Simulation summary

Pt4Cu (I4/m) was studied in r2SCAN meta-GGA, where its elastic stiffness coefficient c33 equals 299.0 GPa, its elastic stiffness coefficient c44 equals 91.90 GPa, its Hill-averaged Poisson ratio equals 0.381, its longitudinal wave speed cL in a polycrystal equals 4.186 km s⁻¹, its polycrystalline shear wave velocity equals 1.838 km s⁻¹ and its θD^el equals 252.6 K.

UIr₂Si₂ (No. 139) was studied in HSE06 hybrid DFT, where its electronic density of states near the Fermi level (within about 0.4 eV) equals 0.236 states/eV per atom and its largest local magnetic moment (spin contribution) equals 2.269 Bohr magnetons. In the lab, UIr2Si2 (CaBe2Ge2 type, P4/nmm) shows an ordered moment of 0.1 μB (for U, neutron diffraction).

Within GGA-PBEsol, Gd₂Ge₂O₇ (No. 12) is found to have a B0 of 121 GPa.

Within r2SCAN meta-GGA, La₂Ir₄SbAs₃ (No. 115) is found to have a cell length a of 4.311 angstrom and a c lattice constant of 10.47 angstrom.

Within GGA-PBEsol, neutral Hf_Fe in Hf₃FeCo₂ (No. 164) (36-atom cell) is found to have an electronic density of states near the Fermi level (within about 0.4 eV) of 0.834 states/eV per atom, a spin polarization P close to the Fermi level of 6.03 %, a total spin moment per cell of 8.764 Bohr magnetons and a largest local magnetic moment (spin contribution) of 0.839 Bohr magnetons.

Cu_Fe in Sr₂FeNiO₆ (No. 225) (1 in 4) was studied in GGA-PBEsol (remark: doubtful), where its spin polarization P close to the Fermi level equals -27.66 % and its total spin moment per cell equals 13.49 Bohr magnetons.

BaSrAl4S8 (C222) was studied in vdW-DF2, where its average electron effective mass equals 0.34 m_e.

L21 ScPd₂Al(110) surface (6.7 Å film) was studied in r2SCAN meta-GGA, where its electronic density of states near the Fermi level (within about 0.2 eV) equals 0.637 states/eV per atom.

Within HSE06 hybrid DFT, neutral v_Ni in LaPdNiSb₂ (No. 129) (30-atom cell, from the pure elements) (remark: doubtful: it includes the strain energy of another functional's geometry) is found to have a formation enthalpy of 0.86 eV.

Within HSE06 hybrid DFT, ScBiSe(110) surface (No. 129) (5.4 Å film) (remark: doubtful: it includes the strain energy of another functional's geometry) is found to have a surface energy γ of 0.39 J/m2.

Neutral S_Mo in Sn₂WMo₂S₁₀ (No. 1) (30-atom cell) was studied in TPSSh (remark: doubtful), where its computed widest gap in the density of states around EF equals 0.207 eV and its computed E_gap (HOMO-LUMO) equals 0.207 eV.

Within SOGGA, Y₂CoZn (No. 123) is found to have an electronic density of states near the Fermi level (within about 0.4 eV) of 0.791 states/eV per atom, a spin polarization P close to the Fermi level of -9.93 % and a largest local magnetic moment (spin contribution) of 0.887 Bohr magnetons.

Neutral Ca_Zn (8-fold site) in Ca₂Au₃Zn₆ (No. 157) (33-atom cell) was studied in r2SCAN meta-GGA, where its electronic density of states near the Fermi level (within about 0.4 eV) equals 0.384 states/eV per atom.

Ga_Si (site 3 of 3) in Y₂Ir₃Si₅ (No. 15) (1 in 20) was studied in r2SCAN meta-GGA, where its electronic density of states near the Fermi level (within about 0.4 eV) equals 0.341 states/eV per atom.

Within DFT-LDA, Ni_Au in CaAu₂Al (No. 194) (6.25% Ni) is found to have an electronic density of states near the Fermi level (within about 0.4 eV) of 0.420 states/eV per atom.

Within HSE06 hybrid DFT, KCl₂ (No. 12) is found to have a computed Eg of 4.37 eV.